Computed values

compound & system & method & B-N internuclear distance for the bond formed in going from reactants to products [Å] & MBO of the B–N bond that forms in the reaction \\
\hline
reactant complex of the gas-phase ligand exchange Sc(Me-amd)Cp2 + BH3 → ScHCp2 + BH2N(C(CH3)(NCH3))(CH3) & singlet; Me-amd: N,N'-dimethylacetamidinate & ωB97X-D3(BJ) & 1.66 & 0.64 \\